Mo (Im$\bar{3}$m), in shear on (001) along [100], other stresses relaxed
functional: DFT-r2SCAN
lowest vibrational frequency of a small supercell strained 24.5% in shear (rigid translations removed, imaginary shown as negative): 2.38 THz

ZrB$_{2}$ (P6/mmm), AlB2-type structure, in shear on (10-11) along [-12-10], other stresses relaxed
functional: DFT-r2SCAN
lowest vibrational frequency of a small supercell strained 24.5% in shear (rigid translations removed, imaginary shown as negative): 2.90 THz

Pt (Fm$\bar{3}$m), in shear on (001) along [100], other stresses relaxed
functional: DFT-r2SCAN
remark: a lower, probably false magnetic state was set aside
lowest vibrational frequency of a small supercell strained 4.4% in shear (rigid translations removed, imaginary shown as negative): 2.00 THz

Nb (Im-3m), in shear on (112) along [-1-11], other stresses relaxed
functional: DFT-r2SCAN
remark: the structure may change to another form before the highest stress
lowest vibrational frequency of a small supercell strained 21% in shear (rigid translations removed, imaginary shown as negative): 1.20 THz

Cu (Fm$\bar{3}$m), in biaxial tension in (110), equal strains in the plane, free along its normal
functional: DFT-r2SCAN
remark: past the first instability in r2SCAN
frequency of the softest non-translational phonon mode in a small supercell under 8% biaxial strain (negative values denote imaginary modes): 2.04 THz
frequency of the softest non-translational phonon mode in a small supercell under 10% biaxial strain (negative values denote imaginary modes): 1.50 THz
frequency of the softest non-translational phonon mode in a small supercell under 16% biaxial strain (negative values denote imaginary modes): -1.83 THz

W (Im$\bar{3}$m), in shear on (112) along [-1-11], other stresses relaxed
functional: DFT-r2SCAN
lowest vibrational frequency of a small supercell strained 17.5% in shear (rigid translations removed, imaginary shown as negative): 2.56 THz

TaLiO$_{3}$ (R3c), LiNbO3-type structure, in shear on (0001) along [2-1-10], other stresses relaxed
functional: DFT-r2SCAN
min. optical phonon freq. (Γ point, 12.2% shear strain, imaginary if < 0): 3.87 THz

Al (Fm$\bar{3}$m), in tension along [221], other stresses relaxed
functional: DFT-r2SCAN
lowest phonon frequency at 10% tensile strain (small-supercell wavevectors, translational modes excluded, negative if imaginary): 1.10 THz